DFT results

Q: What does PBEsol give for Sc2BiAlO6 [R3]?
A: The formation energy from the elements is -2.87 eV per atom.

Task: estimate the r2SCAN result for CaTiO<sub>3</sub> [R3m, rhombohedral].
Answer: formation energy from the elements -3.43 eV per atom
Experiment gives CaTiO3 (Pnma) a formation enthalpy of -1660.6 kJ/mol (298 K).